crystal & system & method & association energy for Mn(Ga)⁺¹ + O(N)⁺¹ ⇌ (Mn(Ga)-O(N))⁺² (isolated defects minus complex) [eV] & association energy for Mn(Ga)⁰ + O(N)⁺¹ ⇌ (Mn(Ga)-O(N))⁺¹ (isolated defects minus complex) [eV] & association energy for Mn(Ga)⁻¹ + O(N)⁺¹ ⇌ (Mn(Ga)-O(N))⁰ (isolated defects minus complex) [eV] \\
\hline
hexagonal GaN & complex of O on the N site and Mn on the Ga site & r2SCAN & -0.27 & 0.35 & 0.88 \\